Relaxed structures from a DFT study of these cases:
- a Si dangling bond (backed by two Si and one O) with added SH near the interface of Al2O3 on Si(001)
- a Si dangling bond (backed by two Si and one O) near the interface of Al2O3 on Si(001)

They can include metastable forms and reference structures, such as a clean host or a free molecule. Learned potentials proposed many of the starting structures, and made any amorphous part.

A periodic cell (Al54H4O93SSi104), relaxed in r2SCAN:
256
Lattice="10.8885 0 0 0 10.8885 0 0.0498 0.3116 31.9149" pbc="T T T"
O 4.054 7.12 0.07
Si 8.34 2.572 0.501
Si 0.255 5.358 0.481
Si 5.11 5.945 0.518
Si 6.033 10.416 0.46
Si 10.666 0.443 0.637
Si 7.759 8.759 0.616
Si 2.551 3.242 0.679
Si 3.068 8.292 0.672
Si 6.857 1.341 1.821
Si 9.595 4.149 1.813
Si 1.414 6.993 1.778
Si 6.814 6.986 1.823
Si 1.364 1.609 1.923
Si 9.497 9.703 1.871
Si 4.091 4.387 1.975
Si 4.325 9.709 1.969
Si 5.502 2.848 3.123
Si 8.233 5.595 3.114
Si 2.835 0.205 3.171
Si 0.04 8.325 3.151
Si 8.205 0.149 3.329
Si 10.868 2.877 3.327
Si 2.694 5.685 3.309
Si 5.541 8.287 3.349
Si 6.865 4.229 4.503
Si 9.563 6.966 4.538
Si 1.426 9.706 4.509
Si 4.144 1.557 4.574
Si 1.372 4.266 4.635
Si 9.551 1.508 4.677
Si 4.111 6.982 4.657
Si 6.879 9.657 4.688
Si 0.075 0.138 5.943
Si 5.502 5.575 5.921
Si 5.483 0.174 5.966
Si 2.767 2.893 5.951
Si 8.182 2.905 5.964
Si 0.016 5.632 5.965
Si 8.248 8.296 5.99
Si 2.749 8.366 5.955
Si 1.413 1.513 7.316
Si 6.842 1.533 7.338
Si 4.14 4.243 7.303
Si 9.555 4.258 7.326
Si 6.85 6.935 7.317
Si 1.4 6.99 7.32
Si 4.114 9.701 7.329
Si 9.611 9.678 7.321
Si 2.756 0.156 8.697
Si 8.236 0.157 8.67
Si 0.033 2.874 8.671
Si 5.476 2.897 8.686
Si 2.783 5.611 8.659
Si 8.207 5.602 8.702
Si 0.058 8.339 8.699
Si 5.487 8.319 8.669
Si 4.122 1.523 10.027
Si 1.409 4.245 10.012
Si 9.57 6.992 10.039
Si 6.871 9.678 10.025
Si 9.572 1.516 10.073
Si 6.849 4.239 10.058
Si 4.14 6.953 10.054
Si 1.398 9.688 10.083
Si 5.524 0.187 11.355
Si 2.748 2.862 11.377
Si 8.177 2.864 11.43
Si 0.048 5.623 11.357
Si 5.537 5.621 11.433
Si 2.766 8.305 11.411
Si 8.215 8.329 11.429
Si 0.03 0.15 11.464
Si 4.17 4.183 12.69
Si 9.543 4.298 12.698
Si 4.186 9.697 12.67
Si 1.407 1.529 12.8
Si 6.831 1.49 12.834
Si 1.386 6.941 12.772
Si 6.906 6.973 12.848
Si 9.524 9.69 12.845
Si 10.842 2.946 14.05
Si 2.826 5.525 14
Si 5.531 8.429 14.1
Si 2.859 11.005 14.06
Si 5.454 2.867 14.175
Si 8.274 5.573 14.223
Si 10.885 8.285 14.159
Si 8.148 0.15 14.273
Si 4.156 6.973 15.256
Si 1.444 4.195 15.353
Si 1.444 9.682 15.367
Si 9.498 1.659 15.516
Si 4.098 1.483 15.574
Si 6.84 4.193 15.55
Si 9.6 6.95 15.671
Si 6.761 9.692 15.722
Si 0.457 0.607 16.413
Si 2.149 2.293 16.581
Si 5.691 5.904 16.649
Si 2.683 8.143 16.615
Si 0.521 5.814 16.739
Si 7.976 8.103 17.019
Si 5.587 0.44 17.12
Si 7.969 2.717 17.064
O 1.574 7.026 17.14
O 6.856 6.909 17.278
O 6.966 1.383 17.525
H 0.131 0.32 17.838
H 4.899 5.36 17.769
O 3.614 8.708 17.795
O 2.168 2.368 18.242
O 0.435 5.041 18.174
O 8.533 8.757 18.375
O 8.343 3.326 18.488
O 5.183 0.383 18.755
Al 1.606 0.859 19.289
Al 0.994 3.641 19.27
O 1.504 10.034 19.261
Al 7.022 0.867 19.44
Al 3.754 8.246 19.456
O 8.783 0.589 19.613
O 5.452 7.594 19.611
O 0.33 2.042 19.706
O 2.434 4.665 19.655
O 5.349 4.716 19.828
Al 1.145 6.06 19.751
O 7.927 5.57 19.88
Al 8.658 9.596 19.936
O 2.257 7.473 19.99
Al 6.263 6.12 20.067
O 10.696 7.234 20.079
Al 7.707 3.742 20.18
O 6.604 2.302 20.32
Al 0.87 8.79 20.348
O 6.923 10.127 20.31
Al 4.408 0.21 20.45
O 2.86 1.047 20.539
O 0.133 4.736 20.517
Al 3.865 4.425 20.609
Al 9.835 1.547 20.662
Al 9.175 6.548 20.726
O 4.288 9.392 20.697
O 10.187 9.636 20.799
Al 6.029 8.694 20.971
O 8.121 8.061 21.081
O 9.109 3.086 21.21
O 4.116 3.014 21.64
O 6.137 6.599 21.805
O 5.273 0.717 21.912
Al 2.702 1.984 22.044
O 3.429 5.502 22.038
O 10.606 0.899 22.086
Al 5.854 2.502 22.08
O 6.957 4.041 22.062
O 1.388 9.208 22.115
O 1.48 3.269 22.235
Al 10.539 4.355 22.17
O 9.118 5.633 22.274
Al 10.632 9.998 22.523
O 6.23 9.12 22.731
Al 4.69 6.45 22.778
O 7.396 1.654 22.92
Al 8.221 8.402 22.879
Al 6.701 10.917 22.891
Al 8.355 3.107 23.003
Al 2.203 4.672 23.023
Al 7.249 5.549 23.118
O 0.746 5.622 23.064
O 10.013 8.282 23.182
O 8.377 10.183 23.215
O 3.998 7.939 23.264
O 2.086 1.009 23.357
Al 2.447 8.746 23.401
O 10.101 3.115 23.516
Al 0.333 1.675 23.655
O 5.329 2.751 23.955
O 5.507 5.543 24.008
Al 10.916 6.979 23.966
O 7.662 7.132 23.977
Al 4.996 9.187 24.248
O 7.973 4.329 24.341
O 10.723 10.791 24.274
O 2.984 4.044 24.445
O 5.804 10.815 24.5
O 1.485 7.844 24.594
O 3.253 9.829 24.588
Al 4.743 4.196 24.744
Al 9.096 10.468 24.827
Al 2.227 0.425 25.091
Al 5.131 1.422 25.053
O 1.026 1.956 25.438
O 10.256 6.157 25.371
O 3.503 1.549 25.632
Al 8.866 5.09 25.613
O 5.662 8.266 25.639
Al 7.365 7.681 25.659
O 8.533 9.04 25.692
Al 2.308 3.109 25.94
O 8.561 0.621 26.155
Al 1.961 8.364 26.253
O 1.513 10.161 26.437
O 5.909 2.051 26.523
O 4.498 4.39 26.519
O 1.803 4.888 26.509
O 7.711 6.108 26.472
O 3.419 7.367 26.826
O 9.873 4.286 26.873
Al 0.293 5.701 26.938
Al 7.364 1.378 27.151
Al 3.286 5.61 27.155
O 0.741 7.486 27.202
Al 5.126 8.077 27.407
Al 8.242 9.755 27.351
Al 4.721 2.839 27.648
O 2.863 2.824 27.692
O 7.222 8.309 27.652
Al 0.468 10.907 27.691
O 9.973 9.754 27.922
Al 9.684 2.996 27.993
O 7.972 2.662 28.148
Al 7.572 6.629 28.189
O 7.075 10.889 28.19
O 10.569 1.512 28.336
O 5.646 6.558 28.315
O 4.667 9.393 28.386
Al 10.624 8.161 28.494
O 9.351 6.988 28.631
O 4.514 1.315 28.731
O 0.494 5.357 28.794
O 1.825 11.049 28.926
Al 2.78 1.658 29.02
O 5.595 3.771 28.951
O 3.258 5.277 28.998
Al 5.475 10.726 29.072
O 7.921 5.243 29.302
Al 4.996 5.385 29.424
Al 7.285 3.635 29.485
Al 9.732 5.47 29.616
O 9.876 3.546 29.69
Al 1.761 4.532 29.657
O 1.553 2.759 29.889
O 0.625 8.61 29.856
Al 10.81 2.051 30.118
Al 1.449 9.992 30.317
O 5.785 10.86 30.799
O 0.39 0.431 31.012
O 7.476 3.152 31.127
O 5.504 5.5 31.06
H 4.944 2.933 31.23
O 10.252 6.061 31.177
H 8.241 8.684 31.155
S 3.849 2.186 31.484
O 2.644 9.657 31.475
O 1.633 4.685 31.632
O 9.726 1.952 31.834

A periodic cell (Al54H4O93SSi104), relaxed in r2SCAN:
256
Lattice="10.8885 0 0 0 10.8885 0 0.0498 0.3116 31.9149" pbc="T T T"
O 1.419 4.201 0.112
O 3.994 7.081 0.116
Si 8.311 2.574 0.541
Si 5.069 5.911 0.528
Si 5.998 10.386 0.481
Si 0.203 5.279 0.553
Si 7.719 8.721 0.648
Si 10.643 0.453 0.665
Si 3.009 8.242 0.737
Si 2.477 3.15 0.818
Si 6.834 1.307 1.839
Si 1.354 6.945 1.825
Si 9.51 4.153 1.881
Si 6.765 6.952 1.856
Si 9.472 9.683 1.875
Si 1.333 1.519 2.033
Si 4.089 4.32 1.991
Si 4.293 9.668 2.002
Si 2.809 0.132 3.245
Si 5.49 2.81 3.16
Si 8.165 5.574 3.179
Si 0.006 8.303 3.181
Si 8.182 0.119 3.346
Si 2.678 5.639 3.319
Si 10.82 2.856 3.362
Si 5.509 8.257 3.384
Si 4.12 1.521 4.607
Si 6.823 4.194 4.558
Si 9.525 6.947 4.569
Si 1.389 9.653 4.567
Si 9.516 1.479 4.71
Si 1.347 4.235 4.656
Si 4.077 6.94 4.683
Si 6.855 9.629 4.712
Si 0.043 0.111 5.976
Si 5.461 0.144 5.996
Si 2.739 2.862 5.976
Si 8.153 2.873 6.003
Si 5.463 5.544 5.96
Si 10.879 5.606 5.984
Si 2.719 8.316 5.994
Si 8.218 8.272 6.023
Si 1.386 1.484 7.343
Si 4.103 4.212 7.335
Si 9.532 4.231 7.349
Si 6.821 6.907 7.344
Si 6.814 1.503 7.372
Si 1.369 6.952 7.356
Si 4.087 9.667 7.351
Si 9.581 9.653 7.353
Si 2.732 0.126 8.718
Si 8.21 0.131 8.701
Si 10.897 2.849 8.695
Si 5.447 2.871 8.712
Si 2.751 5.578 8.692
Si 8.184 5.576 8.723
Si 0.031 8.313 8.725
Si 5.46 8.291 8.694
Si 4.095 1.495 10.049
Si 1.379 4.216 10.041
Si 6.844 9.652 10.048
Si 9.549 1.492 10.096
Si 6.825 4.213 10.078
Si 4.113 6.926 10.076
Si 9.543 6.967 10.062
Si 1.374 9.662 10.105
Si 5.501 0.164 11.375
Si 2.722 2.835 11.396
Si 8.157 2.842 11.45
Si 0.023 5.601 11.381
Si 2.742 8.279 11.431
Si 8.19 8.307 11.448
Si 10.897 0.127 11.485
Si 5.515 5.598 11.451
Si 4.142 4.162 12.701
Si 9.52 4.277 12.719
Si 4.163 9.672 12.684
Si 1.384 1.506 12.82
Si 6.812 1.467 12.848
Si 1.362 6.919 12.793
Si 6.884 6.952 12.865
Si 9.502 9.667 12.863
Si 2.805 5.505 14.017
Si 10.826 2.929 14.068
Si 5.511 8.411 14.113
Si 2.836 10.977 14.072
Si 5.431 2.848 14.175
Si 8.254 5.558 14.24
Si 10.86 8.263 14.179
Si 8.133 11.021 14.289
Si 4.131 6.96 15.267
Si 1.427 4.179 15.375
Si 1.416 9.663 15.384
Si 9.483 1.646 15.531
Si 6.807 4.182 15.546
Si 4.085 1.457 15.568
Si 9.582 6.927 15.697
Si 6.749 9.668 15.732
Si 0.442 0.595 16.432
Si 2.148 2.272 16.581
Si 2.659 8.128 16.626
Si 5.668 5.892 16.654
Si 0.506 5.794 16.769
Si 7.944 2.721 17.049
Si 7.959 8.085 17.039
Si 5.58 0.422 17.108
O 1.56 7.007 17.179
O 6.838 6.886 17.302
O 6.956 1.375 17.519
H 4.866 5.354 17.77
O 3.598 8.711 17.791
H 0.125 0.309 17.86
O 2.205 2.348 18.243
O 0.423 5.024 18.212
O 8.514 8.744 18.401
O 8.286 3.349 18.474
O 5.182 0.371 18.744
Al 1.621 0.849 19.291
Al 1.073 3.625 19.253
O 1.523 10.023 19.267
Al 7.026 0.886 19.416
Al 3.75 8.268 19.452
O 8.789 0.614 19.605
O 2.517 4.675 19.577
O 5.454 7.628 19.582
O 0.35 2.051 19.683
Al 1.181 6.048 19.749
O 5.436 4.707 19.82
O 7.941 5.621 19.855
Al 8.659 9.637 19.933
Al 6.278 6.166 20.015
O 2.27 7.472 20.002
Al 7.642 3.784 20.148
O 10.711 7.208 20.087
O 6.592 2.3 20.316
Al 0.879 8.782 20.348
O 6.918 10.163 20.317
Al 4.437 0.2 20.43
O 2.891 1.04 20.524
Al 9.84 1.603 20.632
Al 3.919 4.432 20.566
O 0.306 4.678 20.584
Al 9.142 6.636 20.701
O 4.296 9.391 20.711
O 10.195 9.638 20.792
Al 6.043 8.704 20.975
O 8.106 8.114 21.085
O 9.085 3.138 21.163
O 4.145 3.033 21.607
O 6.122 6.639 21.768
O 5.244 0.732 21.923
O 10.634 0.939 22.046
O 6.945 4.068 22.045
O 3.426 5.494 22.003
Al 2.826 1.913 22.065
Al 5.861 2.508 22.059
O 1.403 9.219 22.101
Al 10.462 4.44 22.152
O 9.106 5.694 22.229
O 1.546 3.125 22.393
Al 10.668 10.042 22.508
Al 4.67 6.476 22.74
O 6.248 9.142 22.739
O 7.379 1.68 22.908
Al 8.231 8.454 22.887
Al 6.695 10.937 22.903
Al 8.343 3.126 22.97
Al 2.195 4.654 22.991
O 0.742 5.616 23.056
Al 7.242 5.585 23.091
O 10.022 8.312 23.166
O 8.386 10.23 23.238
O 2.197 0.901 23.343
O 4.002 7.974 23.251
Al 2.45 8.781 23.404
Al 0.451 1.808 23.525
O 10.089 3.172 23.451
O 5.288 2.749 23.937
Al 0.039 7.005 23.941
O 5.508 5.581 23.972
O 7.683 7.154 23.953
O 10.793 10.82 24.242
O 7.966 4.356 24.302
Al 5.005 9.186 24.266
O 2.997 4.165 24.464
O 5.759 10.835 24.491
O 1.486 7.856 24.57
Al 4.772 4.221 24.703
O 3.229 9.767 24.716
Al 9.173 10.496 24.826
Al 2.179 0.446 25.101
Al 5.105 1.437 25.064
O 1.069 2.056 25.32
O 10.279 6.164 25.348
Al 8.888 5.073 25.581
Al 7.43 7.695 25.643
O 5.735 8.291 25.625
O 3.482 1.588 25.685
O 8.597 9.054 25.682
Al 2.366 3.133 25.885
O 8.584 0.629 26.152
Al 2.024 8.453 26.197
O 7.753 6.114 26.444
O 5.92 2.049 26.512
O 4.535 4.362 26.478
O 1.492 10.234 26.468
O 1.867 4.866 26.654
O 3.492 7.44 26.729
O 9.892 4.235 26.793
Al 0.286 5.76 26.911
Al 7.38 1.382 27.142
Al 3.441 5.713 27.058
O 0.816 7.526 27.167
Al 8.279 9.772 27.343
Al 5.209 8.118 27.391
O 7.273 8.313 27.645
Al 4.771 2.852 27.664
O 2.842 2.886 27.783
Al 0.487 10.909 27.781
O 9.988 9.762 27.933
Al 9.672 2.996 27.974
O 7.96 2.677 28.133
O 5.677 6.56 28.249
Al 7.631 6.624 28.166
O 7.099 10.896 28.185
O 10.593 1.536 28.339
O 4.707 9.416 28.366
Al 10.67 8.167 28.466
O 9.433 6.952 28.562
O 4.535 1.334 28.714
Al 1.9 4.246 28.741
O 0.482 5.275 28.68
O 3.332 5.323 28.834
O 5.627 3.791 28.953
O 1.864 11.054 28.988
Al 5.506 10.739 29.08
Al 2.829 1.643 29.167
O 7.953 5.271 29.302
Al 5.016 5.415 29.397
Al 7.328 3.657 29.508
Al 9.805 5.448 29.62
O 9.821 3.543 29.674
O 1.546 2.831 29.823
O 0.621 8.651 29.842
Al 10.827 2.127 30.151
Al 1.437 10.008 30.379
O 5.772 10.848 30.81
O 0.402 0.487 31.036
O 5.49 5.541 31.036
H 4.797 2.851 31.149
O 7.468 3.167 31.152
O 10.295 6.017 31.183
H 8.194 8.64 31.185
S 3.745 2.085 31.506
O 2.593 9.631 31.553
O 9.73 1.992 31.874

A periodic cell (Al54H4O93SSi104), relaxed in r2SCAN:
256
Lattice="10.8885 0 0 0 10.8885 0 0.0498 0.3116 31.9149" pbc="T T T"
O 1.395 4.161 0.12
O 3.987 7.101 0.111
Si 8.318 2.58 0.546
Si 5.057 5.921 0.519
Si 6.002 10.383 0.48
Si 0.199 5.265 0.556
Si 7.718 8.717 0.649
Si 10.642 0.455 0.67
Si 3.005 8.257 0.745
Si 2.459 3.12 0.833
Si 6.827 1.313 1.83
Si 1.35 6.945 1.818
Si 9.508 4.154 1.895
Si 6.757 6.95 1.856
Si 9.467 9.685 1.876
Si 4.07 4.326 1.976
Si 4.298 9.666 2.019
Si 1.321 1.507 2.063
Si 5.479 2.818 3.149
Si 8.158 5.576 3.183
Si 10.889 8.301 3.179
Si 2.808 0.126 3.264
Si 8.173 0.124 3.343
Si 2.675 5.646 3.318
Si 10.814 2.859 3.379
Si 5.513 8.253 3.395
Si 4.12 1.529 4.61
Si 6.813 4.194 4.557
Si 9.52 6.949 4.571
Si 1.382 9.646 4.572
Si 9.505 1.478 4.716
Si 1.347 4.241 4.66
Si 4.072 6.941 4.688
Si 6.855 9.634 4.716
Si 0.037 0.11 5.978
Si 5.458 0.148 5.998
Si 2.736 2.866 5.979
Si 8.143 2.874 6.005
Si 5.458 5.544 5.963
Si 10.874 5.608 5.986
Si 2.715 8.315 6
Si 8.215 8.275 6.027
Si 1.382 1.486 7.343
Si 4.099 4.213 7.34
Si 9.526 4.232 7.35
Si 6.817 6.908 7.345
Si 6.809 1.504 7.377
Si 1.364 6.951 7.361
Si 4.083 9.67 7.352
Si 9.578 9.654 7.358
Si 2.727 0.128 8.719
Si 8.206 0.133 8.704
Si 5.443 2.872 8.717
Si 10.892 2.85 8.695
Si 2.747 5.578 8.696
Si 8.179 5.577 8.725
Si 0.027 8.314 8.729
Si 5.456 8.293 8.695
Si 1.374 4.216 10.042
Si 6.84 9.652 10.05
Si 4.091 1.496 10.052
Si 9.545 1.493 10.098
Si 6.822 4.215 10.08
Si 4.109 6.927 10.077
Si 9.539 6.968 10.065
Si 1.371 9.664 10.107
Si 5.497 0.164 11.376
Si 2.717 2.835 11.398
Si 0.019 5.601 11.382
Si 2.738 8.281 11.433
Si 10.894 0.128 11.487
Si 8.153 2.844 11.452
Si 5.511 5.6 11.453
Si 8.186 8.307 11.45
Si 4.138 4.162 12.702
Si 9.517 4.277 12.721
Si 4.16 9.673 12.685
Si 1.381 1.506 12.822
Si 6.809 1.468 12.848
Si 1.358 6.92 12.794
Si 6.88 6.953 12.867
Si 9.498 9.667 12.864
Si 2.801 5.506 14.017
Si 10.823 2.93 14.069
Si 5.507 8.411 14.115
Si 2.833 10.977 14.073
Si 5.427 2.848 14.175
Si 8.251 5.559 14.241
Si 10.856 8.263 14.18
Si 8.13 11.022 14.29
Si 4.128 6.96 15.268
Si 1.424 4.179 15.376
Si 1.413 9.664 15.384
Si 9.48 1.646 15.532
Si 6.804 4.182 15.546
Si 4.083 1.456 15.568
Si 9.579 6.927 15.698
Si 6.746 9.668 15.732
Si 0.439 0.596 16.433
Si 2.146 2.271 16.581
Si 2.655 8.128 16.626
Si 5.664 5.892 16.654
Si 0.503 5.794 16.77
Si 7.941 2.721 17.049
Si 7.956 8.085 17.039
Si 5.578 0.422 17.108
O 1.557 7.007 17.18
O 6.836 6.884 17.301
O 6.954 1.375 17.519
H 4.863 5.354 17.769
O 3.595 8.713 17.79
H 0.122 0.309 17.86
O 2.205 2.347 18.243
O 0.42 5.023 18.213
O 8.511 8.744 18.401
O 8.284 3.35 18.472
O 5.181 0.37 18.744
Al 1.62 0.848 19.292
Al 1.075 3.624 19.252
O 1.52 10.023 19.266
Al 7.025 0.885 19.416
Al 3.75 8.269 19.45
O 8.788 0.614 19.604
O 2.519 4.676 19.572
O 5.455 7.63 19.576
O 0.35 2.051 19.682
Al 1.181 6.048 19.748
O 5.438 4.706 19.818
O 7.941 5.623 19.853
Al 8.658 9.637 19.933
Al 6.277 6.168 20.009
O 2.27 7.472 20.001
Al 7.64 3.786 20.147
O 10.711 7.208 20.086
O 6.592 2.3 20.314
Al 0.878 8.782 20.348
O 6.917 10.164 20.319
Al 4.437 11.086 20.43
O 2.891 1.038 20.523
Al 9.839 1.604 20.631
Al 3.92 4.432 20.561
O 0.311 4.677 20.585
Al 9.141 6.638 20.699
O 4.296 9.389 20.711
O 10.194 9.638 20.792
Al 6.043 8.701 20.976
O 8.105 8.115 21.084
O 9.084 3.139 21.16
O 4.146 3.033 21.603
O 6.119 6.644 21.762
O 5.243 0.733 21.923
O 10.633 0.939 22.045
O 6.945 4.069 22.042
O 3.426 5.494 21.998
Al 2.83 1.911 22.064
Al 5.861 2.508 22.057
O 1.402 9.219 22.101
Al 10.46 4.442 22.15
O 9.105 5.695 22.227
O 1.549 3.121 22.393
Al 10.667 10.042 22.508
Al 4.669 6.478 22.735
O 6.248 9.141 22.738
O 7.38 1.679 22.904
Al 8.231 8.455 22.887
Al 6.695 10.936 22.901
Al 8.343 3.126 22.967
Al 2.194 4.654 22.985
O 0.741 5.616 23.054
Al 7.243 5.586 23.09
O 4.001 7.974 23.249
O 10.021 8.311 23.165
O 8.385 10.23 23.243
O 2.199 0.896 23.34
O 10.089 3.173 23.448
Al 2.449 8.783 23.404
Al 0.453 1.809 23.521
O 5.29 2.75 23.931
Al 0.039 7.005 23.941
O 5.509 5.582 23.965
O 7.684 7.154 23.952
O 10.792 10.82 24.242
O 7.966 4.356 24.3
Al 5.005 9.185 24.265
O 2.997 4.168 24.459
O 5.761 10.834 24.489
O 1.484 7.857 24.57
Al 4.772 4.222 24.696
O 3.229 9.766 24.718
Al 9.174 10.493 24.83
Al 2.183 0.447 25.099
Al 5.112 1.439 25.06
O 1.073 2.057 25.314
O 10.28 6.159 25.346
Al 8.889 5.069 25.581
Al 7.433 7.694 25.644
O 5.737 8.29 25.623
O 3.488 1.59 25.678
O 8.605 9.049 25.687
Al 2.37 3.134 25.877
O 8.587 0.621 26.163
Al 2.023 8.455 26.196
O 7.758 6.113 26.442
O 5.932 2.052 26.504
O 4.537 4.362 26.469
O 1.492 10.237 26.468
O 1.866 4.868 26.652
O 3.491 7.439 26.721
O 9.888 4.231 26.796
Al 0.286 5.762 26.909
Al 3.445 5.714 27.052
Al 7.381 1.376 27.152
O 0.813 7.53 27.168
Al 8.283 9.767 27.348
Al 5.209 8.113 27.386
O 7.272 8.309 27.643
Al 4.776 2.85 27.652
O 2.844 2.889 27.767
Al 0.486 10.911 27.78
O 9.991 9.759 27.947
Al 9.667 2.996 27.983
O 7.958 2.666 28.153
O 5.675 6.553 28.238
Al 7.63 6.619 28.166
O 7.097 10.888 28.192
O 10.597 1.537 28.34
O 4.701 9.403 28.367
Al 10.675 8.164 28.478
O 9.428 6.958 28.577
O 4.531 1.317 28.681
Al 1.898 4.251 28.724
O 0.481 5.284 28.676
O 3.329 5.325 28.827
O 5.616 3.79 28.944
O 1.865 11.057 28.989
Al 2.833 1.651 29.143
Al 5.497 10.731 29.076
O 7.953 5.259 29.292
Al 5.012 5.412 29.391
Al 7.305 3.654 29.517
Al 9.803 5.444 29.621
O 9.841 3.545 29.677
O 1.56 2.834 29.811
O 0.639 8.644 29.851
Al 10.842 2.133 30.151
Al 1.436 10.014 30.38
O 5.726 10.826 30.816
O 0.404 0.493 31.039
O 5.491 5.569 31.025
O 7.494 3.184 31.156
O 10.295 6.009 31.186
H 8.191 8.636 31.186
S 3.837 2.178 31.46
O 2.594 9.678 31.576
H 3.353 0.987 31.883
O 9.738 1.998 31.885
